Calculated properties

amorphous phase of In-Ga-Zn-O with 1:3:2 cation stoichiometry, nearest metal to an H on metal at interstitial H (charge -1)
functional: HSE06 ΔSCF on r2SCAN geometries
remark: not checked against measurements; a learned potential made the glass; without the cell's charged background, about 0.2 eV higher per unit of positive charge; some sites include a lasting rearrangement of the glass; most sites probably have a lower form
Ga 2p ⟨ΔEb⟩ over 12 Ga sites (zero at the mean Ga binding energy of the film without defects): -0.30 eV
Ga 2p BE shift vs. the defect-free film's Ga mean (lowest of 12 Ga sites): -0.78 eV
Ga 2p BE shift vs. the defect-free film's Ga mean (highest of 12 sites occupied by Ga): 0.07 eV
average Ga 2p BE shift for the 5 sites with 3 O and 1 H nearest neighbors (vs. the Ga mean in the defect-free film): -0.30 eV
average Ga 2p BE shift for the 6 sites with 4 O and 1 H nearest neighbors (vs. the Ga mean in the defect-free film): -0.30 eV
In 3d ⟨ΔEb⟩ over 5 In sites (zero at the mean In binding energy of the film without defects): -0.12 eV

amorphous In-Zn mixed oxide with a molar In-to-Zn ratio of 1:3, Zn atom (bonded to 4 O; 2.44 Å from the defect) at interstitial H (charge -1; as H on metal; nearest metals Zn at 1.7 Å, Zn at 1.8 Å, Zn at 2.4 Å, Zn at 3.0 Å and Zn at 3.3 Å)
functional: r²SCAN
remark: such values missed their lab check; a learned potential made the glass; it may ionize in a larger cell; usually not the lowest form at this charge
QCC C_Q for Zn-67: 16.0 MHz
electric-field-gradient (EFG) asymmetry η: 0.18

gas-phase formation of MoO2(NH2)2 and HCl from MoO2(NH2)Cl and NH3 by protonolysis
functional: transition-state theory with Eckart tunneling on CCSD(T)//ωB97X-D3(BJ)
remark: the same calculation in ωB97M-V missed its lab check on rates; its basis overbinds saddles with such heavy atoms, so the barrier is probably too low
log₁₀ of the second-order rate constant (cm³ molecule⁻¹ s⁻¹) in the infinite-pressure limit at 100 °C: -22.2
log₁₀ of the second-order rate constant (cm³ molecule⁻¹ s⁻¹) in the infinite-pressure limit at 200 °C: -20.3
log₁₀ of the second-order rate constant (cm³ molecule⁻¹ s⁻¹) in the infinite-pressure limit at 300 °C: -19.1
log₁₀ of the second-order rate constant (cm³ molecule⁻¹ s⁻¹) in the infinite-pressure limit at 400 °C: -18.1

amorphous phase of In-Ga-Zn-O with 4:1:1 cation stoichiometry, O atom (bonded to 4 In; 2.76 Å from the defect) at an O vacancy (charge +2; the missing O was bonded to 3 In; nearest metals In at 2.3 Å, In at 2.5 Å, In at 2.8 Å, In at 3.0 Å and In at 3.1 Å)
functional: r²SCAN
remark: not checked against measurements; a learned potential made the glass; without the cell's charged background, about 0.2 eV higher per unit of positive charge; with the core hole its sign may differ
O 1s XPS binding energy shift (initial-state approximation) referenced to the mean of all O sites in the defect-free film: 0.65 eV
initial-state O 1s core-level binding energy shift relative to the same atom in the defect-free structure: 0.51 eV

Br atom transfer from adsorbed SiBrI to the Si-terminated Mo5Si3(110) surface, leaving SiI*
functional: optB88-vdW//rev-vdW-DF2
remark: not checked against measurements
ΔE_rxn (species adsorbed separately): -0.46 eV

Cl-covered α-cristobalite SiO2(101) (Cl coverage = 4.9 nm⁻²), surface Si atom (bonded to 3 O, and to C of the adsorbate; 2.3 Å below the adsorbate-free surface's top heavy atom) beside reacted AlMe2Cl (split into CH3AlCl2 (with Cl from the slab, on Cl) and CH3 (on Si)), coverage 0.61 per nm²
functional: PBEsol ΔSCF on r2SCAN+rVV10 geometries
remark: its lab check passed, but had no case like this; other products may be lower
Si 2p3/2 BE (vs. E_vac of the adsorbate-free surface, one-point calibration to experiment): 108.00 eV
silicon 2p3/2 core-electron binding energy shift (ΔCEBE) from the same level in the substrate: -0.78 eV

monoclinic HfO2, Si-Ti pair (SiHf–TiHf), in its lowest form at each charge
functional: r²SCAN
remark: the spin is unsure; not checked against measurements
Ω_rel for q = -2 with EF at the valence-band maximum: 4.7 Å3
relaxation volume (charge state -2, electron reservoir at the CBM): 2.9 Å3
dΔE_f/dε for (001) in-plane biaxial strain (positive in tension), q = -2, εF = 0 at the VBM: -28 meV/%
rate of change of formation energy with axial tensile strain, stress applied along [100] only, charge -2, electron chemical potential at the valence band maximum: -122 meV/%

amorphous phase of In-Ga-Zn-O with 1:1:2 cation stoichiometry, Zn atom (bonded to 4 O; 3.49 Å from the defect) at an O vacancy holding one H (charge +1; as H on metal; the missing O was bonded to 2 In and 2 Zn; nearest metals Zn at 1.7 Å, In at 2.2 Å, In at 2.5 Å, Zn at 2.7 Å and Ga at 3.2 Å)
functional: LAK on r2SCAN geometries
remark: such values missed their lab check; a learned potential made the glass
QCC C_Q for Zn-67: -17.8 MHz

GaAl3P4 (P-43m), Ge on P's site, an ordered alloy, with the pure elements as reservoirs
functional: rev-vdW-DF2 with HSE06 band edges
remark: not checked against measurements
defect formation energy with EF halfway between the VBM and CBM: 2.04 eV
stable charge state q at midgap EF: -1 e

rutile (TiO2), Tc-on-Ti substitution (TcTi), net spin 0 μB at charge +3 and 1 μB at charge +2
functional: r²SCAN
remark: depends on the cell's size; such values missed their lab check
emission FWHM at 0 K for electron capture in charge state +3: 0.53 eV

amorphous In-Ga-Zn oxide (In:Ga:Zn = 3:1:2), O atom (bonded to 1 In and 2 Ga; 2.75 Å from the defect) at an O vacancy holding two H (charge 0; as two H on metals; the missing O was bonded to 4 In; nearest metals In at 2.1 Å, In at 2.2 Å, In at 2.5 Å, In at 2.5 Å and Ga at 3.6 Å)
functional: HSE06 on r2SCAN geometries
remark: such values missed their lab check; a learned potential made the glass
¹⁷O quadrupolar coupling constant C_Q: 5.96 MHz

hexagonal TaN (P-6m2), Pd diffusion by exchange with a vacancy, on N's site, paired with a vacancy of N, rich limits set by the pure elements or spontaneous vacancies, ignoring other compounds
functional: PBEsol on r2SCAN geometries
remark: the same calculation in r2SCAN missed its lab check; diffusion in real samples may be far faster
Q with thermal equilibrium vacancies (Ta-rich limit): 5.11 eV
Q with thermal equilibrium vacancies (N-rich limit): 7.78 eV

N on Si's site near the interface of SiO2 on Si(001) (model 2), 0.8 Å into the amorphous SiO2 from interface 1
functional: HISS
remark: one site in one model; includes a wider rearrangement of the stack; its rebonding leaves an atom further out short of a bond; its depth differs with its charge; the same calculation in HSE06 missed its lab check
(+1/-1) charge transition level above the Si VBM: 1.14 eV

CH3 adsorbed on Rh(211) already carrying 9.4 CO adsorbates per square nanometre, 1.07 nm² cell
functional: r2SCAN+rVV10//rev-vdW-DF2
remark: the same calculation in rev-vdW-DF2 missed its lab check on clean surfaces; the layer rearranges into a higher form than its reference, and a lower one may exist; the slab's lower magnetic state isn't used
energy of adsorption (negative = exothermic): -1.59 eV
coverage-induced change in adsorption energy from the clean surface (positive if weaker): 0.81 eV

wurtzite AlN (P6_3mc), Ge-vacancy pair (GeAl–VAl), charge -1, spin 1/2, about Cs symmetry, nucleus: Al with 4 N at 1.89 to 1.91 Å, 2.79 Å from the atom with the most spin
functional: HSE
remark: the isotropic part lacks core polarization
smallest-magnitude principal value of the ²⁷Al hyperfine tensor: 2.36 MHz
intermediate-magnitude principal component of A(²⁷Al): 2.36 MHz
largest-magnitude principal value of the ²⁷Al hyperfine tensor: 3.48 MHz

amorphous In-Ga mixed oxide with a molar In-to-Ga ratio of 1:1, In atom (bonded to 5 O; 3.58 Å from the defect) at an O vacancy (charge 0; the missing O was bonded to 1 In and 2 Ga; nearest metals Ga at 1.5 Å, Ga at 1.7 Å, In at 2.3 Å, In at 3.5 Å and In at 3.6 Å)
functional: LAK on r2SCAN geometries
remark: such values missed their lab check, which had only other elements; a learned potential made the glass
C_Q(¹¹⁵In): 391 MHz

bare Ru(0001), O atom (bonded to C and Hf, and to Ru of the surface) of intact adsorbed Hf(MeCp)2Me(OMe), coverage 0.63 per nm²
functional: r2SCAN ΔSCF on r2SCAN+rVV10 geometries
remark: not checked against measurements; partly dissociated, with a bond stretched by over 18%; at best metastable, as a reacted form is lower
core-level O 1s binding-energy shift (relative to O bonded to C and Hf in gaseous Hf(MeCp)2Me(OMe), after adding the adsorbate-free surface's work function): 0.35 eV
initial-state part of the O 1s shift (relative to O bonded to C and Hf in gaseous Hf(MeCp)2Me(OMe), after adding the adsorbate-free surface's work function): 2.72 eV
final-state (screening) part of the O 1s shift (relative to O bonded to C and Hf in gaseous Hf(MeCp)2Me(OMe), after adding the adsorbate-free surface's work function): -2.37 eV

amorphous phase of Al2SiO5, reaction Si-O + H2 → Si-H + H-O of one molecule with one Si-O bond, at one 1.57 Å bond picked for a low transition state, with the attacked Si bonded to 4 O, and the leaving O to 1 Si and 1 Al at an angle of 147° to the bond
functional: rev-vdW-DF2 on r2SCAN+rVV10 geometries
remark: barely checked against measurements; a learned potential made the glass; other bonds change too; probably about 0.2 eV too low, to judge by coupled cluster on molecules; the search is unsure in glasses with a metal; the highest of 2 saddles; the attacked bond doesn't fully break
ETS (vs. free gas + empty glass): 1.26 eV
ΔE‡ relative to the molecule's lowest minimum beside the bond: 1.14 eV

pristine Ta(110), C atom (in CH3; bonded to 3 H, and to 3 Ta of the surface) of the adsorbed product of the step GaMe3 → GaMe2* + Me*, coverage 0.81 per nm²
functional: PBEsol ΔSCF on r2SCAN+rVV10 geometries
remark: its lab check passed, but had no case like this; the product may have lower forms
BE(C 1s) relative to the Fermi edge with single-line experimental calibration: 284.32 eV

amorphous GeO2, one H2O molecule, at one cell's lowest site, centred 2.5 Å from the nearest atom of the undisturbed glass, closest contact H to O 2.04 Å
functional: rev-vdW-DF2 on r2SCAN+rVV10 geometries
remark: not checked against measurements; a learned potential made the glass
ΔE_sol (free gas → dissolved state, negative if exothermic): -1.21 eV

amorphous phase of In-Ga-Zn-O with 2:1:2 cation stoichiometry, O atom (bonded to 3 In; 3.87 Å from the defect) at an O vacancy with one H 3.5 Å away (charge -1; as H on metal; the missing O was bonded to 1 In, 1 Ga and 1 Zn; the metals nearest to the vacant site are Zn at 1.7 Å, In at 1.9 Å, In at 2.4 Å, Zn at 3.3 Å and In at 3.4 Å)
functional: LAK on r2SCAN geometries
remark: such values missed their lab check; a learned potential made the glass; it may ionize in a larger cell; metals trap two of the electrons, and in HSE06 such forms are almost never as stable as charge +1
¹⁷O quadrupolar coupling constant C_Q: -2.63 MHz

amorphous phase of CaMgSi2O6, reaction Mg-O + NH3 → Mg-NH2 + H-O of one molecule with one Mg-O bond, at the bond with the lowest transition state found
functional: rev-vdW-DF2 on r2SCAN+rVV10 geometries
remark: barely checked against measurements; a learned potential made the glass; probably about 0.2 eV too low, to judge by coupled cluster on molecules; the search is unsure in glasses with a metal; not counting bonds whose product is barely a minimum
ΔE‡ relative to the molecule's lowest minimum beside the bond: 1.27 eV

c-BN, B-on-N antisite (BN), net spin 0 μB at charge +4 and 1 μB at charge +3
functional: HSE
remark: one charge is never the lowest (negative U); an unsure charge correction; such values missed their lab check
reorganisation energy λ for q = +4, starting at the q = +3 equilibrium geometry: 1.71 eV
HR factor, q = +4, starting at the q = +3 geometry: 22
effective phonon frequency ħΩ for charge state +4 in the +4/+3 configuration coordinate diagram: 72 meV
reorganisation energy λ for q = +3, starting at the q = +4 equilibrium geometry: 1.75 eV
HR factor, q = +3, starting at the q = +4 geometry: 23
effective phonon frequency ħΩ for charge state +3 in the +4/+3 configuration coordinate diagram: 74 meV

SrF2 (111), reaction Sr(OiPr)* + F* → Sr vacancy + SrF(OiPr)(g) at a top Sr atom (originally bonded to 7 F), 1.29 nm² cell
functional: HSE06-D3(BJ)//r2SCAN+rVV10
remark: not checked against measurements
energy change on desorption of the etch product: 6.74 eV

sapphire (Al2O3), Hf-N pair (HfAl–NO), charge +1, spin 1/2, about C1 symmetry, nucleus: Al with 5 O at 1.86 to 2.00 Å and 1 N at 1.91 Å, 1.91 Å from the atom with the most spin
functional: HSE
remark: the isotropic part lacks core polarization
isotropic hyperfine parameter a for ²⁷Al: -19.6 MHz
b(²⁷Al) = (A∥ − A_iso)/2: 1.32 MHz

β-Si3N4(10-10) with 4.5 NH2 and 4.5 NH per nm², Cl atom (bonded to Al; accepting 2 H bonds from N) of intact adsorbed AlMe2Cl, coverage 0.76 per nm²
functional: PBEsol ΔSCF on r2SCAN+rVV10 geometries
remark: not checked against measurements
Cl 2p3/2 CLS relative to Cl bonded to Al in gas-phase dimethylaluminium chloride: -2.17 eV

*CH3CH(CH3)NCHCH3 → *CH3CH(CH3)NCCH3 + *H on the Co/Si-terminated CoSi2(110) facet
functional: harmonic transition-state theory on RPBE//rev-vdW-DF2
log10 of the rate constant of the forward reaction in s⁻¹ at 200 °C: 8.4
log10 of the rate constant of the forward reaction in s⁻¹ at 300 °C: 9.3
log10 of the rate constant of the forward reaction in s⁻¹ at 400 °C: 9.9
log10 of the site-normalized backward rate constant in s⁻¹ at unit coverages, 300 °C: 8.6
common logarithm of the reaction probability per molecule striking the surface from the gas at 300 °C: -6.1

reaction Cu(CH3N(CH3)CH2C(CH3)O)(dmap)* → Cu(dmap)* + CH3N(CH3)CH2C(CH3)O* on Al/Cu-terminated θ-CuAl2(101), dmap: 1-dimethylamino-2-propoxide
functional: harmonic transition-state theory on optB88-vdW//rev-vdW-DF2
remark: the same calculation in rev-vdW-DF2 missed its lab check on barriers; a bond is so stretched that an adsorbate may be little more than its pieces
log10 of the rate constant of the forward reaction in s⁻¹ at 200 °C: 9.2
log10 of the rate constant of the forward reaction in s⁻¹ at 300 °C: 9.8
log10 of the rate constant of the forward reaction in s⁻¹ at 400 °C: 10.2

single Sn adatom at a close-packed step on the V(110) surface
functional: GGA-PBEsol
remark: the same calculation in r2SCAN+rVV10 missed its lab check on barriers
activation energy for adatom hopping on the upper terrace: 0.080 eV
edge-diffusion activation barrier at the lower step edge (hop mechanism): 0.260 eV
step-descent barrier by hopping, from the upper step edge: 1.004 eV
step-edge (Ehrlich–Schwoebel) barrier for interlayer hopping, descent saddle minus terrace saddle: 0.884 eV
interlayer diffusion barrier by the exchange (push-out) mechanism, from the upper step edge: 0.241 eV
Ehrlich–Schwoebel barrier for exchange (step-descent saddle energy minus terrace saddle energy): 0.121 eV

cubic SrTiO3 (Pm-3m), (111) face, cubic perovskite structure, 15.8 Å slab, relaxed in the 1×1 cell, a cut that shares one atomic plane's atoms between the two sides, with O outermost on one side and Sr and O on the other, on the side cut with O outermost, for the outermost O atom
functional: r²SCAN
remark: in r2SCAN the structure is unstable, or nearly so, even before it's strained; may depend on the slab's thickness
atomic displacement along the outward surface normal from the bulk-truncated position: -0.24 Å
displacement parallel to the surface from the ideal bulk site: 0.24 Å
partial charge from Bader analysis: -1.08 e
d_min(O-Ti): 1.686 Å

amorphous In-Ga mixed oxide with a molar In-to-Ga ratio of 2:1, O atom (bonded to 3 In and 1 Ga; 3.21 Å from the defect) at an O vacancy (charge +2; the missing O was bonded to 3 In; nearest metals In at 2.2 Å, In at 2.3 Å, In at 2.5 Å, In at 3.4 Å and In at 3.4 Å)
functional: LAK on r2SCAN geometries
remark: such values missed their lab check; a learned potential made the glass
¹⁷O quadrupolar coupling constant C_Q: 1.85 MHz

amorphous phase of In-Ga-Zn-O with 2:3:1 cation stoichiometry, Ga atom (bonded to 4 O; 2.53 Å from the defect) at interstitial H (charge +1; as a hydroxyl; nearest metals Ga at 2.5 Å, In at 2.6 Å, In at 2.6 Å, In at 2.8 Å and Zn at 3.2 Å)
functional: r²SCAN
remark: not checked against measurements; a learned potential made the glass; includes a lasting rearrangement of the glass; without the cell's charged background, about 0.2 eV higher per unit of positive charge; with the core hole its sign may differ
Ga 1s XPS binding energy shift (initial-state approximation) referenced to the mean of all Ga sites in the defect-free film: -0.14 eV
initial-state Ga 1s core-level binding energy shift relative to the same atom in the defect-free structure: 0.10 eV